| formula | symmetry | functional | result |
|---|---|---|---|
| Mn₂CoO₅ | Cc, No. 9 | r2SCAN+U | density ρ 5.03 g/cm³; energy relative to competing phases 13 meV atom⁻¹ |
| Bi₂Cu₄O | P1, No. 1 | r2SCAN+rVV10 | density ρ 9.33 g/cm³; energy relative to competing phases 55 meV atom⁻¹; E_coh per atom 3.76 eV per atom; total density of states (TDOS) at EF 0.23 per eV per atom |
| GaTh₂P | Cmcm, No. 63 | DFT (r2SCAN) | density ρ 9.07 g/cm³; energy relative to competing phases 30 meV atom⁻¹; E_coh per atom 5.67 eV per atom; total density of states (TDOS) at EF 0.46 per eV per atom |
| BiSb₂Se₅ | P2₁/m, No. 11 | r2SCAN+rVV10 | density ρ 6.17 g/cm³; energy relative to competing phases 32 meV atom⁻¹; E_coh per atom 2.99 eV per atom |